First-principles data

According to vdW-DF3-opt1, La5YC3Se3 (space group Cm) (remark: doubtful: the cell and its end members may not have kept one structure) has a ΔE_mix vs. R-3m Y2CSe and R-3m La2CSe of 14.54 meV atom⁻¹.